First-principles data

With DFT-r2SCAN, we obtain for Nb3C2N (P63/mmc) a formation energy of -0.8 eV per atom.
Calculations on TiAsH (P6̄m2) with DFT-r2SCAN yield a formation energy of -0.8 eV per atom.